Zn2Ge3Pb3O8 (space group P4mm) / LDA (remark: doubtful: the gap is so narrow that the bands may be inverted) / effective mass of electrons: 0.56 mₑ